Crystal  Functional  Remark  Result
IrSi on Si(110), with Bi segregated at the interface  r2SCAN with HSE06 band edges  this method failed its lab check  n-SBH 0.45 eV; p-SBH 0.66 eV
HfOs on AlGaN2(0001)  r2SCAN with HSE06 band edges  this method failed its lab check  n-SBH 1.60 eV; p-SBH 2.59 eV
Pt3Si on AlGaN2(0001)  r2SCAN with HSE06 band edges  this method failed its lab check  n-SBH 2.26 eV; p-SBH 1.92 eV
LaSi2 on In2AsP(001)  r2SCAN with HSE06 band edges  this method failed a lab check: a barrier's change between two contacts on one III–V crystal; this method failed a lab check: a barrier's change between two nitrides or other such compounds on Si or Ge  n-SBH -0.43 eV; p-SBH 1.18 eV
Pd(001) on an olivine-type Mg2SiO4(100) substrate  r2SCAN+rVV10 with HSE06 band edges  -  n-SBH 3.99 eV
CuZn(110) on a trigonal boria-type B2O3(01−11) substrate  r2SCAN+rVV10 with HSE06 band edges  -  n-SBH 3.00 eV
Cu6Sn5(100) [C2/c]/ZnAl2S4(110) [Fd-3m] stack  r2SCAN+rVV10 with HSE06 band edges  this method failed a lab check: a barrier's change between two metals on one substrate  n-SBH 1.18 eV; p-SBH 2.23 eV
BaAg5(11-21) [P6/mmm]/GaN(11-20) [P63mc] stack  r2SCAN+rVV10 with HSE06 band edges  this method failed a lab check: a barrier's change between two metals on one substrate  n-SBH 1.17 eV; p-SBH 2.03 eV
PtSn2 on F-terminated diamond(111)  r2SCAN with HSE06 band edges  this method failed its lab check  n-SBH 0.79 eV; p-SBH 4.51 eV
single-layer GaSe contacted by Nb(100)  r2SCAN+rVV10 with HSE06 band edges  the sheet didn't stay whole; this method failed a lab check: a barrier's change between two contacts, against spectra  n-SBH 1.718 eV; p-SBH 1.269 eV
BaMoO3(111) [Pm-3m]/TeO3(0001) [R-3c] stack  r2SCAN+rVV10 with HSE06 band edges  this method failed a lab check: a barrier's change between two metals on one substrate  n-SBH -0.33 eV; p-SBH 3.48 eV
BaSi6 on ZnO(10-10)  r2SCAN with HSE06 band edges  this method failed its lab check  n-SBH -0.42 eV; p-SBH 2.92 eV